{"compound": "amorphous InGaZnO4 of low density (4.75 g/cm³)", "system": "In atom (bonded to 4 O and 1 H; to 5 O without the defect; 1.84 Å from the defect) at an O vacancy holding two H (charge 0; as two H on metals; the missing O was bonded to 2 In and 1 Zn; nearest metals In at 2.1 Å, In at 2.5 Å, Zn at 2.5 Å, Zn at 2.6 Å and Zn at 3.7 Å)", "method": "LAK on r²SCAN geometries", "remark": "such values missed their lab check, which had only other elements; a learned potential made the glass", "quadrupole coupling C_Q of ¹¹⁵In [MHz]": -270}